Simulation summary

Compound; Space group; Case; experiment; Functional; Remark; Result
UCo4B; P6/mmm; S substituting for B, 25% S; -; r²SCAN; doubtful; "density of states within about 0.4 eV of the Fermi level 0.915 states/eV per atom; spin polarisation near the Fermi level -52.26 %; net spin moment of the cell 4.322 μB; largest spin moment on one atom 2.378 μB"
cubic Ca6Si2NF; Fm-3m; -; -; HSE; -; median energy of the optical transitions 3.119 eV
rhombohedral ordered AlAs0.6Sb0.4; R3m; (11-20) face, 8.3 Å thick film; -; PET-MAD-S 1.6 (machine-learned potential); -; surface energy 0.69 J/m²
tetragonal titanium niobium nitride Ti4NbN4; I4/m; -; -; PET-OMat-S (machine-learned potential); -; "elastic constant C44 114.0 GPa; Poisson's ratio (Hill average) 0.270; longitudinal speed of sound in a polycrystal 8.496 km/s; transverse speed of sound in a polycrystal 4.772 km/s; elastic Debye temperature 714.2 K"
cubic ScAu2Zn intermetallic; Fm-3m; (110) face, 6.9 Å thick film; -; HSE; doubtful; work function 3.93 eV
rhombohedral BaTiO3; R3m; Cr substituting for Ti, 11.1% Cr; undoped BaTiO3 (P4mm): band gap 3.05 eV (ceramic, 298 K); HSE; doubtful: the cell's symmetry or starting geometry may have kept it from a lower structure; "computed widest gap near the Fermi level 2.258 eV; computed gap between filled and empty levels 2.258 eV"
MoCr3Rh4; I4/mmm; (100) surface, 3.7 Å film; -; LDA; not the ground state; work function 4.70 eV
monoclinic titanium vanadium silicide TiVSi4; C2/m; Va_V⁰, supercell size: 36 atoms; -; r2SCAN+D3(BJ); -; density of states within about 0.4 eV of the Fermi level 0.339 states/eV per atom